Relaxed structures from a DFT study of the ligand transfer F* + TiCl4 → Cl* + TiFCl3, which hands Cl to a top Al atom (originally bonded to 3 O and 3 F; already with 1 Cl in place of as many F) on fluorinated α-Al2O3(0001), with 15.3 F per nm²

They can include metastable forms and reference structures, such as a clean host or a free molecule. Learned potentials proposed many of the starting structures, and made any amorphous part.

A slab (Al42Cl5F41O42Ti), relaxed in r2SCAN+rVV10 with the first 28 atoms held:
131
Lattice="12.5758 0 0 -6.2879 10.891 0 0 0 25" pbc="T T F"
F 10.91 0.639 6
F 1.387 1.123 6.001
F 3.873 1.349 6.001
F 6.419 2.195 6.001
F 9.472 2.679 6
F -0.618 2.905 6
F 1.928 3.751 6
F 4.981 4.235 6
F 7.466 4.461 6
F -2.563 5.307 6
F 0.489 5.791 6
F 2.975 6.017 6
F 5.521 6.863 6
F -4.002 7.347 6
F -1.516 7.573 6
F 1.03 8.419 6.001
F 4.082 8.903 6
F 6.568 9.129 6
F -3.462 9.975 6
F -0.409 10.459 6
F 2.077 10.684 6
Al 5.391 1.038 6.824
Al 0.899 2.593 6.824
Al 8.984 4.149 6.824
Al 4.492 5.705 6.824
Al 0.001 7.261 6.824
Al -4.491 8.817 6.824
Al 3.594 10.373 6.824
Al 6.289 3.632 7.15
Al 0.899 9.854 7.149
Al 2.695 0.518 7.156
Al 10.782 2.074 7.155
Al 1.797 5.185 7.152
Al -2.694 6.744 7.153
Al 5.39 8.297 7.152
O 4.279 0.076 8.065
O 6.78 0.559 8.061
O 9.604 0.925 8.062
O -0.205 1.626 8.079
O 2.284 2.104 8.075
O 5.114 2.48 8.062
O 7.872 3.192 8.063
O 10.372 3.669 8.064
O 0.624 4.032 8.064
O 3.382 4.741 8.062
O 5.881 5.225 8.062
O 8.706 5.596 8.066
O -1.11 6.299 8.064
O 1.387 6.778 8.062
O 4.213 7.145 8.06
O 6.974 7.861 8.069
O -3.104 8.34 8.069
O -0.276 8.701 8.059
O 2.481 9.412 8.06
O 4.981 9.889 8.067
O -4.768 10.262 8.08
Al 8.086 1.56 8.876
Al 3.594 3.111 8.878
Al -0.893 4.665 8.878
Al 7.184 6.228 8.88
Al 2.693 7.779 8.874
Al -1.789 9.335 8.877
Al 6.282 10.883 8.9
Al 5.395 1.038 9.421
Al 0.903 2.579 9.442
Al 8.983 4.158 9.422
Al 4.489 5.707 9.419
Al -0.001 7.259 9.421
Al -4.49 8.828 9.439
Al 3.588 10.369 9.42
O 8.362 0.116 10.236
O 11.182 0.489 10.23
O 3.879 1.681 10.234
O 6.697 2.042 10.238
O 9.189 2.522 10.231
O -0.623 3.225 10.237
O 2.208 3.594 10.24
O 4.711 4.08 10.236
O 7.466 4.789 10.24
O -2.287 5.155 10.24
O 0.211 5.627 10.236
O 2.964 6.331 10.231
O 5.797 6.706 10.232
O -1.52 7.894 10.235
O 1.304 8.26 10.233
O 3.793 8.726 10.218
O -0.671 10.289 10.22
O 1.119 0.946 10.313
O 8.298 7.196 10.252
O 6.559 9.451 10.263
O -3.182 9.827 10.265
Al 10.761 2.088 11.145
Al 2.736 0.54 11.184
Al 6.295 3.639 11.157
Al 1.793 5.186 11.156
Al -2.691 6.746 11.166
Al 5.365 8.286 11.152
Al 0.907 9.854 11.152
Al 8.075 1.558 11.472
Al 3.61 3.138 11.47
Al -0.9 4.669 11.474
Al 7.184 6.232 11.478
Al 2.682 7.773 11.467
Al -1.773 9.338 11.469
Al 6.228 10.886 11.515
F 5.107 9.727 12.246
F 7.053 0.398 12.304
F 9.587 1.248 12.301
F -0.54 1.496 12.305
F 2.602 1.989 12.317
F 5.12 2.811 12.306
F 7.602 3.032 12.302
F -1.95 3.527 12.296
F 0.618 4.348 12.3
F 3.112 4.6 12.304
F 6.16 5.072 12.307
F 8.699 5.925 12.317
F -1.379 6.134 12.311
F 1.648 6.624 12.3
F 4.19 7.433 12.293
F 6.657 7.682 12.315
F -2.784 8.181 12.321
F -0.261 9.012 12.298
F 2.216 9.248 12.299
F -2.156 10.859 12.267
Cl -4.765 10.397 12.941
Cl 0.032 3.011 15.219
Cl 9.051 2.988 15.228
Cl 4.561 10.814 15.209
Ti 10.838 1.972 15.933
Cl 10.848 1.963 18.105

A slab (Al42Cl5F41O42Ti), relaxed in r2SCAN+rVV10 with the first 28 atoms held:
131
Lattice="12.5758 0 0 -6.2879 10.891 0 0 0 25" pbc="T T F"
F 10.91 0.639 6
F 1.387 1.123 6.001
F 3.873 1.349 6.001
F 6.419 2.195 6.001
F 9.472 2.679 6
F -0.618 2.905 6
F 1.928 3.751 6
F 4.981 4.235 6
F 7.466 4.461 6
F -2.563 5.307 6
F 0.489 5.791 6
F 2.975 6.017 6
F 5.521 6.863 6
F -4.002 7.347 6
F -1.516 7.573 6
F 1.03 8.419 6.001
F 4.082 8.903 6
F 6.568 9.129 6
F -3.462 9.975 6
F -0.409 10.459 6
F 2.077 10.684 6
Al 5.391 1.038 6.824
Al 0.899 2.593 6.824
Al 8.984 4.149 6.824
Al 4.492 5.705 6.824
Al 0.001 7.261 6.824
Al -4.491 8.817 6.824
Al 3.594 10.373 6.824
Al 0.899 9.854 7.15
Al 2.695 0.518 7.156
Al 10.781 2.074 7.155
Al 6.289 3.632 7.15
Al 1.797 5.185 7.152
Al -2.694 6.744 7.154
Al 5.39 8.298 7.152
O 4.279 0.076 8.065
O 6.779 0.559 8.061
O 9.605 0.925 8.062
O -0.205 1.627 8.079
O 2.283 2.105 8.075
O 5.114 2.481 8.062
O 7.872 3.192 8.064
O 10.372 3.669 8.064
O 0.624 4.033 8.064
O 3.382 4.741 8.063
O 5.881 5.225 8.063
O 8.705 5.596 8.066
O -1.11 6.299 8.064
O 1.387 6.778 8.062
O 4.213 7.145 8.061
O 6.974 7.861 8.069
O -3.104 8.34 8.069
O -0.276 8.701 8.059
O 2.481 9.412 8.061
O 4.981 9.889 8.068
O -4.769 10.262 8.08
Al 8.087 1.56 8.876
Al 3.594 3.11 8.878
Al -0.894 4.666 8.879
Al 7.184 6.229 8.88
Al 2.693 7.779 8.875
Al -1.789 9.335 8.877
Al 6.282 10.883 8.899
Al 5.396 1.038 9.42
Al 0.901 2.58 9.442
Al 8.982 4.157 9.422
Al 4.488 5.707 9.419
Al -0.001 7.258 9.421
Al -4.491 8.828 9.439
Al 3.589 10.369 9.421
O 8.361 0.116 10.235
O 11.181 0.49 10.231
O 3.879 1.681 10.232
O 6.697 2.042 10.238
O 9.189 2.522 10.232
O -0.624 3.226 10.238
O 2.208 3.594 10.241
O 4.711 4.08 10.237
O 7.466 4.789 10.241
O -2.288 5.156 10.239
O 0.211 5.627 10.236
O 2.963 6.33 10.232
O 5.796 6.706 10.232
O -1.52 7.894 10.234
O 1.304 8.26 10.233
O 3.793 8.727 10.219
O -0.671 10.29 10.22
O 1.119 0.945 10.31
O 8.297 7.196 10.251
O 6.558 9.451 10.263
O -3.182 9.827 10.264
Al 2.737 0.54 11.179
Al 10.76 2.089 11.151
Al 6.296 3.638 11.159
Al 1.792 5.185 11.156
Al -2.692 6.747 11.165
Al 5.364 8.287 11.153
Al 0.907 9.854 11.153
Al 8.076 1.557 11.472
Al 3.61 3.138 11.47
Al -0.901 4.669 11.474
Al 7.184 6.232 11.477
Al 2.682 7.771 11.468
Al -1.773 9.338 11.469
Al 6.227 10.887 11.513
F 5.107 9.728 12.249
F 7.055 0.397 12.304
F 9.586 1.248 12.303
F -0.534 1.498 12.302
F 2.601 1.986 12.313
F 5.119 2.81 12.306
F 7.603 3.029 12.306
F -1.949 3.529 12.3
F 0.615 4.349 12.301
F 3.11 4.597 12.306
F 6.16 5.072 12.308
F 8.699 5.927 12.316
F -1.38 6.137 12.308
F 1.649 6.622 12.303
F 4.19 7.433 12.294
F 6.657 7.681 12.316
F -2.785 8.182 12.321
F -0.261 9.012 12.298
F 2.216 9.247 12.299
F -2.157 10.859 12.265
Cl -4.764 10.391 12.937
Cl 0.895 2.781 15.122
Cl 11.012 0.214 15.237
Ti 0.092 1.14 16.299
Cl -4.641 10.559 16.68
Cl -0.632 1.915 18.194

A slab (Al42Cl5F41O42Ti), relaxed in r2SCAN+rVV10 with the first 28 atoms held:
131
Lattice="12.5758 0 0 -6.2879 10.891 0 0 0 25" pbc="T T F"
F 10.91 0.639 6
F 1.387 1.123 6.001
F 3.873 1.349 6.001
F 6.419 2.195 6.001
F 9.472 2.679 6
F -0.618 2.905 6
F 1.928 3.751 6
F 4.981 4.235 6
F 7.466 4.461 6
F -2.563 5.307 6
F 0.489 5.791 6
F 2.975 6.017 6
F 5.521 6.863 6
F -4.002 7.347 6
F -1.516 7.573 6
F 1.03 8.419 6.001
F 4.082 8.903 6
F 6.568 9.129 6
F -3.462 9.975 6
F -0.409 10.459 6
F 2.077 10.684 6
Al 5.391 1.038 6.824
Al 0.899 2.593 6.824
Al 8.984 4.149 6.824
Al 4.492 5.705 6.824
Al 0.001 7.261 6.824
Al -4.491 8.817 6.824
Al 3.594 10.373 6.824
Al 0.899 9.854 7.149
Al 2.695 0.518 7.156
Al 10.781 2.074 7.155
Al 6.289 3.632 7.151
Al 1.797 5.185 7.152
Al -2.694 6.744 7.154
Al 5.39 8.298 7.152
O 4.279 0.076 8.065
O 6.779 0.559 8.061
O 9.605 0.925 8.062
O -0.205 1.627 8.079
O 2.283 2.105 8.075
O 5.114 2.481 8.062
O 7.872 3.192 8.064
O 10.372 3.669 8.065
O 0.624 4.033 8.064
O 3.382 4.741 8.063
O 5.881 5.225 8.063
O 8.705 5.596 8.066
O -1.11 6.299 8.064
O 1.387 6.778 8.062
O 4.213 7.145 8.06
O 6.974 7.861 8.069
O -3.104 8.34 8.069
O -0.276 8.701 8.059
O 2.481 9.412 8.06
O 4.981 9.89 8.067
O -4.769 10.262 8.08
Al 8.086 1.56 8.876
Al 3.594 3.11 8.878
Al -0.894 4.665 8.879
Al 7.184 6.229 8.881
Al 2.693 7.779 8.873
Al -1.789 9.335 8.877
Al 6.282 10.884 8.899
Al 5.396 1.039 9.42
Al 0.902 2.58 9.442
Al 8.982 4.157 9.422
Al 4.488 5.707 9.42
Al -0.001 7.258 9.42
Al -4.491 8.828 9.439
Al 3.589 10.37 9.42
O 8.362 0.116 10.235
O 11.182 0.49 10.231
O 3.879 1.681 10.233
O 6.697 2.043 10.237
O 9.189 2.522 10.233
O -0.625 3.226 10.237
O 2.207 3.594 10.242
O 4.711 4.08 10.237
O 7.466 4.789 10.241
O -2.288 5.155 10.24
O 0.211 5.627 10.237
O 2.962 6.33 10.23
O 5.797 6.707 10.232
O -1.52 7.894 10.234
O 1.304 8.26 10.232
O 3.794 8.727 10.218
O -0.671 10.289 10.218
O 1.12 0.946 10.31
O 8.297 7.196 10.252
O 6.558 9.451 10.264
O -3.182 9.827 10.264
Al 10.761 2.088 11.15
Al 0.906 9.853 11.149
Al 2.737 0.539 11.182
Al 6.296 3.638 11.159
Al 1.791 5.185 11.158
Al -2.691 6.747 11.165
Al 5.364 8.288 11.153
Al 8.076 1.557 11.473
Al 3.61 3.138 11.47
Al -0.901 4.668 11.474
Al 7.183 6.233 11.478
Al 2.682 7.771 11.464
Al -1.773 9.338 11.469
Al 6.23 10.888 11.514
F 7.047 0.399 12.296
F 9.587 1.245 12.304
F -0.531 1.503 12.297
F 2.602 1.988 12.316
F 5.119 2.811 12.306
F 7.603 3.028 12.307
F -1.952 3.528 12.299
F 0.614 4.348 12.306
F 3.111 4.599 12.305
F 6.161 5.072 12.309
F 8.698 5.928 12.316
F -1.38 6.136 12.309
F 1.648 6.625 12.302
F 4.19 7.428 12.286
F 6.656 7.682 12.317
F -2.784 8.181 12.321
F -0.26 9.012 12.298
F 2.219 9.248 12.294
F 5.104 9.733 12.251
F -2.155 10.859 12.265
Cl -4.764 10.393 12.938
Cl 4.695 8.45 15.325
Cl 1.861 10.611 15.309
Cl 11.431 1.073 15.376
Ti 3.884 10.33 16.053
Cl 3.841 10.295 18.223

A slab (Al42Cl2F40O42), relaxed in r2SCAN+rVV10 with the first 28 atoms held:
126
Lattice="12.5758 0 0 -6.2879 10.891 0 0 0 25" pbc="T T F"
F 10.91 0.639 6
F 1.387 1.123 6.001
F 3.873 1.349 6.001
F 6.419 2.195 6.001
F 9.472 2.679 6
F -0.618 2.905 6
F 1.928 3.751 6
F 4.981 4.235 6
F 7.466 4.461 6
F -2.563 5.307 6
F 0.489 5.791 6
F 2.975 6.017 6
F 5.521 6.863 6
F -4.002 7.347 6
F -1.516 7.573 6
F 1.03 8.419 6.001
F 4.082 8.903 6
F 6.568 9.129 6
F -3.462 9.975 6
F -0.409 10.459 6
F 2.077 10.684 6
Al 5.391 1.038 6.824
Al 0.899 2.593 6.824
Al 8.984 4.149 6.824
Al 4.492 5.705 6.824
Al 0.001 7.261 6.824
Al -4.491 8.817 6.824
Al 3.594 10.373 6.824
Al 6.291 3.631 7.146
Al 1.799 5.188 7.144
Al -2.697 6.742 7.147
Al 0.898 9.853 7.147
Al 2.671 0.51 7.162
Al 10.798 2.058 7.162
Al 5.395 8.322 7.163
O 9.572 0.931 8.042
O 2.311 2.134 8.043
O 6.978 7.827 8.045
O 4.278 0.079 8.071
O 6.771 0.551 8.075
O -0.203 1.639 8.089
O 5.126 2.483 8.064
O 7.876 3.187 8.078
O 10.373 3.66 8.082
O 0.633 4.053 8.057
O 3.385 4.754 8.066
O 5.88 5.212 8.063
O 8.713 5.58 8.066
O -1.109 6.304 8.067
O 1.388 6.785 8.07
O 4.215 7.149 8.073
O -3.1 8.323 8.06
O -0.28 8.709 8.074
O 2.465 9.413 8.07
O 4.969 9.897 8.085
O -4.778 10.248 8.085
Al 8.08 1.551 8.868
Al 3.607 3.123 8.867
Al -0.884 4.673 8.865
Al 7.193 6.21 8.866
Al 2.694 7.785 8.874
Al -1.814 9.331 8.871
Al 6.278 10.887 9.134
Al 5.4 1.04 9.409
Al 0.934 2.585 9.392
Al 8.99 4.14 9.431
Al 4.484 5.698 9.412
Al -0.005 7.273 9.43
Al -4.528 8.811 9.405
Al 3.587 10.387 9.402
O 11.097 0.498 10.204
O 1.153 1.006 10.207
O 3.894 1.688 10.222
O 6.699 2.046 10.242
O -0.571 3.255 10.219
O 2.219 3.615 10.234
O 4.706 4.078 10.246
O -2.28 5.147 10.241
O 5.802 6.673 10.222
O 8.298 7.168 10.231
O 3.803 8.764 10.245
O 6.565 9.385 10.23
O -3.214 9.815 10.222
O 8.345 0.115 10.269
O 9.214 2.493 10.288
O 7.471 4.767 10.251
O 0.217 5.649 10.254
O 2.984 6.353 10.256
O -1.53 7.902 10.251
O 1.296 8.272 10.261
O -0.721 10.319 10.275
Al 2.66 0.574 10.979
Al 10.905 2.052 10.978
Al 5.438 8.289 11.01
Al 6.281 3.639 11.163
Al 1.801 5.199 11.164
Al -2.704 6.737 11.153
Al 0.863 9.857 11.176
Al 8.064 1.558 11.46
Al 3.575 3.109 11.474
Al -0.902 4.674 11.47
Al 7.185 6.234 11.473
Al 2.71 7.808 11.476
Al -1.861 9.349 11.476
F -1.945 3.464 12.234
F 7.043 0.419 12.328
F 2.515 1.917 12.258
F 5.093 2.794 12.31
F 7.597 3.011 12.324
F 0.606 4.367 12.318
F 3.096 4.565 12.327
F 6.158 5.077 12.315
F 8.688 5.913 12.317
F -1.404 6.125 12.32
F 1.711 6.636 12.331
F 4.269 7.606 12.284
F 6.678 7.735 12.272
F -2.858 8.165 12.307
F -0.349 9.076 12.342
F 2.177 9.258 12.331
F -2.571 10.744 12.32
F -0.627 1.498 12.45
F 9.538 1.16 12.531
Al 10.9 0.964 13.729
Cl 5.037 9.84 14.011
Cl 10.606 2.23 15.33

A slab (Al42Cl5F41O42Ti), relaxed in r2SCAN+rVV10 with the first 28 atoms held:
131
Lattice="12.5758 0 0 -6.2879 10.891 0 0 0 25" pbc="T T F"
F 10.91 0.639 6
F 1.387 1.123 6.001
F 3.873 1.349 6.001
F 6.419 2.195 6.001
F 9.472 2.679 6
F -0.618 2.905 6
F 1.928 3.751 6
F 4.981 4.235 6
F 7.466 4.461 6
F -2.563 5.307 6
F 0.489 5.791 6
F 2.975 6.017 6
F 5.521 6.863 6
F -4.002 7.347 6
F -1.516 7.573 6
F 1.03 8.419 6.001
F 4.082 8.903 6
F 6.568 9.129 6
F -3.462 9.975 6
F -0.409 10.459 6
F 2.077 10.684 6
Al 5.391 1.038 6.824
Al 0.899 2.593 6.824
Al 8.984 4.149 6.824
Al 4.492 5.705 6.824
Al 0.001 7.261 6.824
Al -4.491 8.817 6.824
Al 3.594 10.373 6.824
Al 0.899 9.854 7.149
Al 2.695 0.518 7.156
Al 10.782 2.074 7.155
Al 6.288 3.632 7.15
Al 1.796 5.185 7.152
Al -2.694 6.744 7.153
Al 5.39 8.298 7.152
O 4.279 0.076 8.065
O 6.779 0.559 8.061
O 9.605 0.925 8.062
O -0.205 1.626 8.079
O 2.283 2.104 8.076
O 5.113 2.481 8.062
O 7.872 3.192 8.063
O 10.372 3.669 8.064
O 0.623 4.032 8.064
O 3.381 4.741 8.063
O 5.88 5.225 8.063
O 8.706 5.596 8.066
O -1.11 6.299 8.064
O 1.387 6.778 8.062
O 4.213 7.145 8.061
O 6.974 7.861 8.069
O -3.104 8.34 8.069
O -0.276 8.701 8.059
O 2.481 9.412 8.06
O 4.981 9.889 8.068
O -4.769 10.263 8.08
Al 8.087 1.56 8.874
Al 3.594 3.11 8.878
Al -0.894 4.665 8.879
Al 7.184 6.229 8.88
Al 2.693 7.779 8.875
Al -1.789 9.335 8.876
Al 6.282 10.883 8.901
Al 5.394 1.039 9.42
Al 0.901 2.579 9.442
Al 8.982 4.158 9.422
Al 4.488 5.707 9.419
Al -0.001 7.258 9.421
Al -4.49 8.828 9.439
Al 3.589 10.37 9.42
O 8.361 0.115 10.234
O 11.182 0.49 10.232
O 3.879 1.681 10.234
O 6.696 2.043 10.236
O 9.189 2.522 10.231
O -0.624 3.224 10.239
O 2.207 3.593 10.241
O 4.711 4.081 10.238
O 7.466 4.789 10.24
O -2.288 5.155 10.239
O 0.21 5.625 10.235
O 2.963 6.33 10.231
O 5.797 6.706 10.231
O -1.52 7.893 10.233
O 1.305 8.26 10.233
O 3.793 8.727 10.22
O -0.672 10.289 10.218
O 1.119 0.947 10.313
O 8.297 7.196 10.251
O 6.558 9.452 10.263
O -3.182 9.827 10.265
Al 0.906 9.854 11.148
Al 2.736 0.539 11.184
Al 10.76 2.088 11.151
Al 6.295 3.639 11.158
Al 1.791 5.184 11.156
Al -2.691 6.747 11.165
Al 5.366 8.287 11.152
Al 8.074 1.559 11.468
Al 3.611 3.138 11.47
Al -0.901 4.668 11.474
Al 7.184 6.232 11.477
Al 2.682 7.77 11.468
Al -1.773 9.337 11.469
Al 6.228 10.887 11.516
F 5.108 9.727 12.25
F 7.05 0.398 12.296
F 9.583 1.249 12.299
F -0.542 1.493 12.311
F 2.603 1.988 12.318
F 5.12 2.811 12.307
F 7.602 3.03 12.305
F -1.951 3.528 12.299
F 0.614 4.346 12.304
F 3.11 4.6 12.305
F 6.16 5.072 12.307
F 8.699 5.926 12.315
F -1.379 6.136 12.309
F 1.641 6.623 12.294
F 4.192 7.43 12.289
F 6.658 7.682 12.315
F -2.784 8.181 12.32
F -0.26 9.008 12.293
F 2.216 9.248 12.303
F -2.154 10.858 12.267
Cl -4.763 10.393 12.938
Cl 3.989 10.775 15.153
Cl 2.744 7.445 15.268
Cl 0.485 10.192 15.356
Ti 2.446 9.483 15.967
Cl 2.572 9.508 18.134
